Q: What does DFT (r2SCAN) give for diffusion of interstitial Zn in tetragonal Mo1 Si2 [I4/mmm]?
A: The magnetic moment of Zn at the transition state is 0.0 μ_B, the transition-state relaxation volume is 24.3 Å^3, the shortest Zn–Si separation in the transition-state geometry is 2.12 Å and the shortest Zn–Mo separation in the transition-state geometry is 2.40 Å.

Task: estimate the DFT (r2SCAN) result for diffusion of interstitial Zn in hexagonal Si2 Ta1 [P6₂22].
Answer: magnetic moment of Zn at the transition state 0.0 μ_B, transition-state relaxation volume 18.2 Å^3, shortest Zn–Si separation in the transition-state geometry 2.18 Å and shortest Zn–Ta separation in the transition-state geometry 2.51 Å